{"compound": "Ia-3 Y2O3(110) on R-3m CaCN2(01-12)", "method": "r2SCAN+rVV10 with HSE06 band edges", "band offset VBM(Y2O3) − VBM(CaCN2) [eV]": -1.58, "band offset CBM(Y2O3) − CBM(CaCN2) [eV]": -0.753}
{"compound": "SnO2(101) on top of SrGa4O7(100)", "method": "r2SCAN+rVV10", "work of separation W_sep [J/m2]": 2.32, "shortest interatomic distance across the interface [angstrom]": 1.85, "interfacial dipole [eV]": -0.389}
{"compound": "HfCoNi2Be2", "space_group": "#65", "method": "r²SCAN", "magnetization M [μ_B/atom]": 0.00}
{"compound": "FeNi3(110)/BeS(110) interface", "method": "r2SCAN+rVV10 with HSE06 band edges", "remark": "this method failed a lab check: a barrier's change between two metals on one substrate", "electron Schottky barrier [eV]": 1.68, "hole Schottky barrier [eV]": 2.40}
{"compound": "V16Zn5Ga3C6", "space_group": "P-6m2", "method": "r²SCAN", "enthalpy of formation [eV/atom]": -0.33}
{"compound": "HfZrO4", "space_group": "#2", "method": "HSE06", "calculated band-gap energy [eV]": 5.38}
{"compound": "GeSb2Te4(0001) on top of In2Ge2O7(010)", "method": "r2SCAN+rVV10", "work of separation W_sep [J/m2]": 0.516, "shortest interatomic distance across the interface [angstrom]": 2.89, "interfacial dipole [eV]": -0.778}
{"compound": "Fm-3m RbBr(100) on P213 FeSi(100)", "method": "r2SCAN+rVV10 with HSE06 band edges", "band offset VBM(RbBr) − VBM(FeSi) [eV]": -3.05, "band offset CBM(RbBr) − CBM(FeSi) [eV]": 0.854}
{"compound": "P21/c GeS2(001) on I4/mmm Bi2O2Se(112)", "method": "r2SCAN+rVV10", "work of separation W_sep [J/m2]": 0.320, "shortest interatomic distance across the interface [angstrom]": 3.17, "interfacial dipole [eV]": 0.149}
{"compound": "Ta2Mn3Ge", "space_group": "#194", "system": "partner: sapphire(0001)", "method": "r2SCAN+rVV10", "work of adhesion to a (0001) sapphire substrate from r2SCAN with rVV10 dispersion [J/m2]": 3.67}
{"compound": "ZrTa3W4", "space_group": "#229", "method": "r²SCAN", "magnetization M [μ_B/atom]": 0.00}
{"compound": "P-31c Ti6O(10-10) on F-43m BAs(110)", "method": "r2SCAN+rVV10 with HSE06 band edges", "remark": "this method failed a lab check: a barrier's change between two metals on one substrate", "electron Schottky barrier [eV]": 1.18, "hole Schottky barrier [eV]": 0.573}